r2SCAN run on amorphous InGaZnO4 of low density (4.75 g/cm³), O atom (bonded to 3 Ga; 2.10 Å from the defect) at an O vacancy (charge +2; the missing O was bonded to 2 In and 1 Ga; nearest metals Ga at 2.0 Å, In at 2.4 Å, Zn at 2.8 Å, Ga at 2.8 Å and In at 2.8 Å) (remark: such values missed their lab check; a learned potential made the glass; includes a lasting rearrangement of the glass) finished: oxygen-17 quadrupolar coupling C_Q = 5.85 MHz, EFG asymmetry parameter η = 0.32